Simulation summary

[r2SCAN meta-GGA] Ti6Cd2Cu (space group Fmmm, no. 69): energy of formation = -0.06 eV/atom
[optB88-vdW] YTlSSe (space group P-6m2, no. 187): energy of formation = -1.62 eV/atom
[DFT (PBEsol)] MgZnIn2F6 (space group Fm-3m, no. 225): energy of formation = -2.35 eV/atom
[RPA@r2SCAN] TiCu2 (space group Cmcm, no. 63): energy of formation = -0.10 eV/atom
[SevenNet-0 (machine-learned potential)] Sc4S3O5 (space group Cm, no. 8): energy of formation = -2.43 eV/atom
[PET-OMat-S (machine-learned potential)] ZrTiPt (space group I4mm, no. 107): energy of formation = -0.68 eV/atom
[SevenNet-l3i5 (machine-learned potential)] Sr2MgCdAl8 (space group Immm, no. 71): energy of formation = -0.14 eV/atom
[HSE06 hybrid DFT] Ni2CuAl3 (space group Cmmm, no. 65): energy of formation = -0.57 eV/atom
[r2SCAN meta-GGA] Al8NP7 (space group P-4m2, no. 115): energy of formation = -0.77 eV/atom
[PET-OMat-S (machine-learned potential)] SrPb3Se4 (space group Cmmm, no. 65): energy of formation = -0.94 eV/atom
[PET-OMat-S (machine-learned potential)] Hf4CN3 (space group P-3m1, no. 164): energy of formation = -1.54 eV/atom
[HSE06 hybrid DFT] In3BiTa4O16 (space group P1): energy of formation = -2.35 eV/atom
[SOGGA] Nb2AuC (space group R-3m, no. 166): energy of formation = -0.48 eV/atom
[DFT-LDA] LiRuF6 (space group R-3) (remark: doubtful: it includes the strain energy of another functional's geometry): energy of formation = -2.27 eV/atom
[HSE06 hybrid DFT] Ti2Zr2N3 (space group C2/m) (remark: doubtful: it includes the strain energy of another functional's geometry): energy of formation = -1.61 eV/atom
[PET-OMAD-S (machine-learned potential)] CsTlBr2 (space group R-3m): energy of formation = -1.37 eV/atom